Simulation summary

2H-WS2 (P63/mmc) with Br on 1% of the S sites (3.7×10²⁰ cm⁻³), bulk layered crystal, periodic array of neutral dopants, at the undoped r2SCAN+rVV10 lattice, no spin-orbit coupling; TASK on r²SCAN+rVV10 geometries (remark: not checked against measurements); computed EC − EV of the undoped host 1.374 eV
InGaZnO4 (R3m) with Tl on 25% of the Ga sites (3.1×10²¹ cm⁻³), crystal with Ga and Zn in separate layers, periodic array of neutral dopants, at the undoped r2SCAN lattice, no spin-orbit coupling; LAK on r²SCAN geometries (remark: not checked against measurements); computed EC − EV of the undoped host 1.981 eV; computed energy gap between the highest occupied and lowest unoccupied bands of the doped cell on the k-point mesh 1.604 eV
heavily boron-doped 4H-SiC (P6_3mc) with 0.781% carbon-site substitution (3.8×10²⁰ cm⁻³), uncharged dopants in a regular array, each on a quasi-cubic site next to 4 silicon atoms, r2SCAN lattice as before doping, 3m symmetry at the dopant, SOC ignored; TASK on r²SCAN geometries (remark: not checked against measurements); computed EC − EV of the undoped host 2.955 eV
diamond-structure Ge (Fd-3m) in which Te replaces 0.781% of the atoms (N_Te = 3.4×10²⁰ cm⁻³), periodically repeated neutral dopants, lattice constants fixed at the undoped r2SCAN values, no SOC, L-point conduction band edge; LAK on r²SCAN geometries (remark: not checked against measurements); computed EC − EV of the undoped host 0.754 eV
3C-SiC (F-43m) at a substitutional Ga doping level of 7.6×10²⁰/cm³ (1.56% of Si sites), periodic charge-neutral doping, pristine r2SCAN lattice constants, SOC not included; TASK on r²SCAN geometries (remark: not checked against measurements); computed EC − EV of the undoped host 1.990 eV
diamond-structure Ge (Fd-3m) in which Sn replaces 1.85% of the atoms (N_Sn = 8.1×10²⁰ cm⁻³), periodically repeated neutral dopants, lattice constants fixed at the undoped r2SCAN values, no SOC, L-point conduction band edge; HSE06 on r²SCAN geometries (remark: not checked against measurements; the band edge that is followed isn't the host's outermost in this method); computed EC − EV of the undoped host 0.752 eV
tetragonal SnO2 (P42/mnm) doped with 5.7×10²⁰ cm⁻³ Si (2.08% of the Sn sites), periodic charge-neutral doping, pristine r2SCAN lattice constants, SOC not included; TASK on r²SCAN geometries (remark: not checked against measurements); computed EC − EV of the undoped host 2.654 eV; computed energy gap between the highest occupied and lowest unoccupied bands of the doped cell on the k-point mesh 2.523 eV
In2O3 (cubic, Ia-3) with 6.25% Ga occupancy of the In sublattice (1.9×10²¹ cm⁻³), periodically repeated neutral dopants, site with 6 O neighbors and point symmetry -3, r2SCAN lattice constants of the pristine host, no SOC; HSE06 on r²SCAN geometries (remark: not checked against measurements); computed EC − EV of the undoped host 2.587 eV
cubic In2O3 (space group Ia-3) in which Ta replaces 3.12% of the In atoms (9.5×10²⁰ cm⁻³), periodically repeated neutral dopants, site with 6 O neighbors and point symmetry 2, r2SCAN lattice constants of the pristine host, no SOC; HSE06 on r²SCAN geometries (remark: not checked against measurements); computed EC − EV of the undoped host 2.587 eV
4H polytype of SiC (P6₃mc) with phosphorus substituted for 2.78% of its silicon atoms (1.3×10²¹ dopants per cm³), uncharged dopants in a regular array, each on a quasi-cubic site next to 4 carbon atoms, r2SCAN lattice as before doping, 3m symmetry at the dopant, SOC ignored; HSE06 on r²SCAN geometries (remark: not checked against measurements); computed EC − EV of the undoped host 3.137 eV
diamond-structure Si (Fd-3m) in which As replaces 1.56% of the atoms (N_As = 7.7×10²⁰ cm⁻³), periodic charge-neutral doping, pristine r2SCAN lattice constants, SOC not included; DFT (r2SCAN) (remark: not checked against measurements); computed EC − EV of the undoped host 0.779 eV
N-doped 2H-MoSe2 (P63/mmc, 6.25% of Se sites substituted, 2.0×10²¹ cm⁻³), non-SOC calculation, bulk layered phase, ordered array of charge-neutral dopants, undoped lattice constants from r2SCAN+rVV10; HSE06 on r²SCAN+rVV10 geometries (remark: not checked against measurements); computed EC − EV of the undoped host 1.387 eV
ZnO (P63mc) with Hf on 2.78% of the Zn sites (1.2×10²¹ cm⁻³), periodic array of neutral dopants, at the undoped r2SCAN lattice, no spin-orbit coupling; TASK on r²SCAN geometries (remark: not checked against measurements); computed EC − EV of the undoped host 2.069 eV
β-Ga2O3 (C2/m) with W on 2.5% of the Ga sites (9.5×10²⁰ cm⁻³), periodic array of neutral dopants, site beside 6 O, at the undoped r2SCAN lattice, no spin-orbit coupling; DFT (r2SCAN) (remark: not checked against measurements); computed EC − EV of the undoped host 2.964 eV
InAs:O (F-43m, N_O = 6.6×10²⁰ cm⁻³, 3.7% of As sites), periodic doping, neutral charge state, lattice vectors held at pristine r2SCAN+rVV10 values, SOC off; DFT (r2SCAN) (remark: not checked against measurements); computed EC − EV of the undoped host 0.134 eV
SnO2 (P42/mnm) with Nb on 4.17% of the Sn sites (1.1×10²¹ cm⁻³), periodic array of neutral dopants, at the undoped r2SCAN lattice, no spin-orbit coupling; TASK on r²SCAN geometries (remark: not checked against measurements); computed EC − EV of the undoped host 2.653 eV
tetragonal SnO2 (P42/mnm) doped with 5.7×10²⁰ cm⁻³ Hf (2.08% of the Sn sites), periodic charge-neutral doping, pristine r2SCAN lattice constants, SOC not included; DFT (r2SCAN) (remark: not checked against measurements); computed EC − EV of the undoped host 1.787 eV; computed energy gap between the highest occupied and lowest unoccupied bands of the doped cell on the k-point mesh 1.865 eV
H-doped ZnO (P63mc, 6.25% of O sites substituted, 2.6×10²¹ cm⁻³), ordered doping, neutral 3m-symmetry centers, lattice parameters constrained to undoped r2SCAN values, excluding spin-orbit coupling; TASK on r²SCAN geometries (remark: not checked against measurements); computed EC − EV of the undoped host 2.068 eV
3C-SiC crystal (F-43m) with 1.5×10²¹ gallium atoms per cubic centimeter incorporated on 3.12% of its silicon sites, periodic charge-neutral doping, pristine r2SCAN lattice constants, SOC not included; LAK on r²SCAN geometries (remark: not checked against measurements); computed EC − EV of the undoped host 2.134 eV
In2O3 (cubic, Ia-3) with 6.25% Ti occupancy of the In sublattice (1.9×10²¹ cm⁻³), periodically repeated neutral dopants, site with 6 O neighbors and point symmetry 2, r2SCAN lattice constants of the pristine host, no SOC; HSE06 on r²SCAN geometries (remark: not checked against measurements); computed EC − EV of the undoped host 2.587 eV
Sn-doped β-Ga2O3 (C2/m, 8.33% of Ga sites substituted, 3.2×10²¹ cm⁻³), periodic neutral impurity centers of C1h symmetry, 6 O in the first coordination shell, pristine r2SCAN lattice vectors, non-SOC calculation; LAK on r²SCAN geometries (remark: not checked against measurements); computed EC − EV of the undoped host 3.246 eV
Ce-doped β-Ga2O3 (C2/m, 8.33% of Ga sites substituted, 3.2×10²¹ cm⁻³), neutral dopant in a periodic supercell, site coordinated by 6 O, undoped r2SCAN lattice parameters, without SOC; LAK on r²SCAN geometries (remark: not checked against measurements); computed EC − EV of the undoped host 3.246 eV
3C-SiC (F-43m) at a substitutional Al doping level of 7.6×10²⁰/cm³ (1.56% of C sites), periodic charge-neutral doping, pristine r2SCAN lattice constants, SOC not included; TASK on r²SCAN geometries (remark: not checked against measurements); computed EC − EV of the undoped host 1.990 eV
Sn-substituted Si (Fd-3m, dopant site fraction 3.12%, dopant density 1.5×10²¹ cm⁻³), periodic charge-neutral doping, pristine r2SCAN lattice constants, SOC not included; DFT (r2SCAN) (remark: not checked against measurements); computed EC − EV of the undoped host 0.779 eV; computed energy gap between the highest occupied and lowest unoccupied bands of the doped cell on the k-point mesh 0.716 eV
SiGe:Ga (F-43m, N_Ga = 8.7×10²⁰ cm⁻³, 3.7% of Ge sites), ordered alloy, periodically repeated neutral dopants, lattice constants fixed at the undoped r2SCAN values, no SOC; TASK on r²SCAN geometries (remark: not checked against measurements); computed EC − EV of the undoped host 1.106 eV
diamond-structure Ge (Fd-3m) in which Bi replaces 0.781% of the atoms (N_Bi = 3.4×10²⁰ cm⁻³), periodically repeated neutral dopants, lattice constants fixed at the undoped r2SCAN values, no SOC, L-point conduction band edge; HSE06 on r²SCAN geometries (remark: not checked against measurements; the band edge that is followed isn't the host's outermost in this method); computed EC − EV of the undoped host 0.736 eV
Si3Ge (P-4m2) at a substitutional Sb doping level of 1.5×10²¹/cm³ (12.5% of Ge positions), ordered alloy, periodically repeated neutral dopants, lattice constants fixed at the undoped r2SCAN values, no SOC; DFT (r2SCAN) (remark: not checked against measurements); computed EC − EV of the undoped host 0.553 eV
SiGe:Sb (F-43m, N_Sb = 7.3×10²⁰ cm⁻³, 3.12% of Ge sites), ordered alloy, periodically repeated neutral dopants, lattice constants fixed at the undoped r2SCAN values, no SOC; TASK on r²SCAN geometries (remark: not checked against measurements); computed EC − EV of the undoped host 1.105 eV
diamond (Fd-3m) with N_C defects at a concentration of 1.4×10²¹ cm⁻³ (site fraction 0.781%), ordered doping, neutral 3m-symmetry centers, lattice parameters constrained to undoped r2SCAN values, excluding spin-orbit coupling; LAK on r²SCAN geometries (remark: not checked against measurements); computed EC − EV of the undoped host 4.749 eV
InAs (F-43m) with C on 3.7% of the In sites (6.6×10²⁰ cm⁻³), periodic array of neutral dopants, at the undoped r2SCAN+rVV10 lattice, no spin-orbit coupling; HSE06 on r²SCAN geometries (remark: not checked against measurements); computed EC − EV of the undoped host 0.399 eV
InGaZnO4 in the R3m structure with 6.25% Se occupancy of the O positions (dopant density 3.1×10²¹ cm⁻³), crystal with Ga and Zn in separate layers, periodic array of neutral dopants, site beside 1 Ga and 3 Zn, at the undoped r2SCAN lattice, site symmetry 3m, no spin-orbit coupling; HSE06 on r²SCAN geometries (remark: not checked against measurements); computed EC − EV of the undoped host 2.996 eV
InGaZnO4 in the R3m structure with 11.1% Nb occupancy of the In positions (dopant density 1.4×10²¹ cm⁻³), Ga and Zn ordered into separate layers, periodic C1h impurity centers in the neutral charge state, lattice vectors from r2SCAN before doping, SOC off; DFT (r2SCAN) (remark: not checked against measurements); computed EC − EV of the undoped host 1.749 eV